formula & system & functional & remark & energy of the +1/-1 transition level relative to the valence-band edge of GaSb [eV] \\
\hline
Ga dangling bond (two Sb and one O neighbours) near the interface of Al2O3 on Ga-terminated GaSb(001) & d = 0.0 Å into GaSb, measured from interface 1 (Al2O3 on the upper, cation-terminated (001) face of GaSb) & HSE & one site in one model; this method failed its lab check on Si and SiC & 0.37 \\